DFT results

Task: estimate the MS-B86bl result for the (11-20) face of Al3Cu (space group R-3m) (4.2 Å film).
Answer: N(E) within ~0.2 eV of E_F 0.400 states/eV per atom

Task: estimate the r²SCAN result for a substitutional tin impurity at the tantalum site (site 1 of 2) in MoTa2HfC4 (space group I-4m2) (25% Sn).
Answer: N(E) within ~0.4 eV of E_F 0.305 states/eV per atom